Within HSE06+D3(BJ), C4H3IN2 (P21/c) (on the lattice of C4H3BrN2) is found to have a calculated smallest direct gap of 3.659 eV. lead carbonate (PbCO₃) (#59) was studied in TASK, where its mean electron mass equals 1.64 electron masses.